Simulation summary

Formula	Case	Functional	Remark	Energy change on dissociation at 0 K [eV]
gas-phase dissociation Ni(dmap)2⁻ → Ni(dmap) + dmap⁻	dmap: 1-dimethylamino-2-propoxo	ωB97M-V//ωB97X-D3(BJ)	not checked against measurements	2.87